Computed values

rev-vdW-DF2 predicts that subsurface interstitial H under the Ni/Si-terminated NiSi(010) surface (axes b < a < c, the most weakly bound atom of an adsorbed layer of 10.4 H atoms/nm² (6 per cell), with the others left on the surface, most stable site up to 2.15 Å deep) has a z(H) − z(top atoms of clean surface) of -1.72 Å, a nearest-neighbor H–Ni distance of 1.63 Å, a nearest-neighbor H–Si distance of 2.04 Å, a nearest-neighbor H–H distance between this atom and the rest of the layer of 3.82 Å and a net Bader charge of H of -0.16 e.
rev-vdW-DF2 gives the saddle-point configuration for an inward H hop at the Si-terminated Mo₃Si(110) surface (most weakly bound H adatom at a coverage of 10.3 atoms/nm² (7 per cell), the rest remaining adsorbed, between its most stable surface site and its most stable subsurface site within 2.15 Å of the surface) a z(H) − z(top atoms of clean surface) of -0.21 Å, a nearest-neighbor H–Mo distance of 1.78 Å, a nearest-neighbor H–Si distance of 1.80 Å, a distance from the H atom to its nearest H neighbor of 1.94 Å, a nearest-neighbor H–H distance between this atom and the rest of the layer of 1.94 Å and a net Bader charge of H of -0.44 e.